Ti2CoNi (I4/mmm)
functional: PBEsol
formation energy from the elements: -0.25 eV per atom